First-principles data

Q: What does DFT-r2SCAN give for C40 chromium disilicide (uniaxial strain ε = -0.5% along [0001])?
A: The strain-induced change in total energy is 0.379 meV per atom and the uniaxial normal stress (compression negative) is -2.088 GPa.